DFT results

- aqueous cleavage of the Zn-O bond of Zn(OH)(H2O)2-OGa(OH)2(H2O) (a cluster model of an oxide of In, Ga, Zn or Sn, such as IGZO or ITO) by HF with H3O⁺, 3 more waters included explicitly, 1 mol dm⁻³ etchant with its components already associated, metal first takes up the new ligand: ωB97M-V/SMD//B3LYP-D4 (remark: this method missed its lab check; includes the metal's uptake of water; the metal may hold too few waters; forms with a further bridge, which can be much lower, were left out) electronic energy of the reactant complex relative to the separated reactants -157.5 kJ/mol, electronic energy of the first transition state relative to the separated reactants (Zn-F forms) -138.2 kJ/mol, electronic energy of the intermediate relative to the separated reactants (with the bond whole and a new group other than water on the metal) -158.0 kJ/mol, electronic energy of the second transition state relative to the separated reactants (Zn-O breaks) -138.8 kJ/mol, electronic energy of the product complex relative to the separated reactants -149.3 kJ/mol
- the aqueous cleavage of the Si-O bond of Si(OH)F2-OSiH3 (a cluster model of SiO2) by HCl, 3 further explicit waters, etchant at 1 mol/L, its parts already together, associative path: ωB97M-V/SMD//B3LYP-D4 (remark: this method missed its lab check) electronic energy of the reactant complex relative to the separated reactants -36.4 kJ/mol, electronic energy of the first transition state relative to the separated reactants (Si-Cl forms) -11.0 kJ/mol, electronic energy of the intermediate relative to the separated reactants (adduct) -11.5 kJ/mol, electronic energy of the second transition state relative to the separated reactants (Si-O breaks and H transfer) 30.2 kJ/mol, electronic energy of the product complex relative to the separated reactants 1.1 kJ/mol